| formula | theory | result |
|---|---|---|
| tetragonal germanium dioxide (110) on top of rhombohedral barium titanate (11-20) | r2SCAN+rVV10 with HSE06 band edges | valence band offset ΔEv (positive if lower in BaTiO3) -0.642 eV; conduction band offset ΔEc (positive if lower in BaTiO3) -0.559 eV |
| tetragonal PZT 50/50 (110) [perovskite (100)] on top of cubic lanthanum nitride (100) | r2SCAN+rVV10 with HSE06 band edges | valence band offset ΔEv (positive if lower in LaN) -1.62 eV |
| orthorhombic calcium manganite (001) on top of rhombohedral BiAlO3(11-20) | r2SCAN+rVV10 with HSE06 band edges | valence band offset ΔEv (positive if lower in BiAlO3) -0.488 eV; conduction band offset ΔEc (positive if lower in BiAlO3) -2.26 eV |
| monoclinic lithium orthotantalate (001) on top of tetragonal Cu2CdSiTe4(001) | r2SCAN+rVV10 with HSE06 band edges | valence band offset ΔEv (positive if lower in Cu2CdSiTe4) -3.14 eV; conduction band offset ΔEc (positive if lower in Cu2CdSiTe4) 1.88 eV |
| hexagonal BaAgSb(0001) on top of rhombohedral Bi2GeTe4(0001) | r2SCAN+rVV10 with HSE06 band edges | valence band offset ΔEv (positive if lower in Bi2GeTe4) 1.58 eV; conduction band offset ΔEc (positive if lower in Bi2GeTe4) 1.59 eV |
| Pm-3m K3OI(100) on Fm-3m HfO2(110) | r2SCAN+rVV10 with HSE06 band edges | valence band offset ΔEv (positive if lower in HfO2) 0.179 eV; conduction band offset ΔEc (positive if lower in HfO2) -2.90 eV |
| orthorhombic silver copper sulfide (010) on top of silica(100) [P41212] | r2SCAN+rVV10 with HSE06 band edges | valence band offset ΔEv (positive if lower in SiO2) 3.73 eV; conduction band offset ΔEc (positive if lower in SiO2) -2.70 eV |
| Pnma Ca2GeO4(010) on Pm-3m LaAlO3(110) | r2SCAN+rVV10 with HSE06 band edges | valence band offset ΔEv (positive if lower in LaAlO3) -0.858 eV; conduction band offset ΔEc (positive if lower in LaAlO3) -0.274 eV |
| hexagonal copper(I) iodide (11-20) on top of tetragonal niobium dioxide (101) | r2SCAN+rVV10 with HSE06 band edges | valence band offset ΔEv (positive if lower in NbO2) -0.764 eV; conduction band offset ΔEc (positive if lower in NbO2) 0.313 eV |
| orthorhombic silver thiophosphate (010) on top of cubic beryllium selenide (111)A | r2SCAN+rVV10 with HSE06 band edges | valence band offset ΔEv (positive if lower in BeSe) -0.153 eV; conduction band offset ΔEc (positive if lower in BeSe) -1.19 eV |
| wolframite indium niobate (110) on top of rhombohedral indium fluoride (10-14) | r2SCAN+rVV10 with HSE06 band edges | valence band offset ΔEv (positive if lower in InF3) 1.42 eV; conduction band offset ΔEc (positive if lower in InF3) -0.149 eV |
| Pm-3m K3OI(100) on P-3m1 CaCd2As2(0001) | r2SCAN+rVV10 with HSE06 band edges | valence band offset ΔEv (positive if lower in CaCd2As2) -1.45 eV; conduction band offset ΔEc (positive if lower in CaCd2As2) 0.00419 eV |
| Fm-3m RbH(110) on P21/c Ca3WO6(001) | r2SCAN+rVV10 with HSE06 band edges | valence band offset ΔEv (positive if lower in Ca3WO6) 2.05 eV; conduction band offset ΔEc (positive if lower in Ca3WO6) 1.33 eV |
| cubic TiPtGe(110) on top of c-BN(110) | r2SCAN+rVV10 with HSE06 band edges | valence band offset ΔEv (positive if lower in BN) 2.38 eV; conduction band offset ΔEc (positive if lower in BN) -1.91 eV |
| P4/nmm LaOF(100) on I-42d CuGaSe2(110) | r2SCAN+rVV10 with HSE06 band edges | valence band offset ΔEv (positive if lower in CuGaSe2) -2.84 eV; conduction band offset ΔEc (positive if lower in CuGaSe2) 2.18 eV |
| cubic silver phosphate (110) on top of zinc-blende aluminum antimonide (110) | r2SCAN+rVV10 with HSE06 band edges | valence band offset ΔEv (positive if lower in AlSb) -1.26 eV; conduction band offset ΔEc (positive if lower in AlSb) -1.05 eV |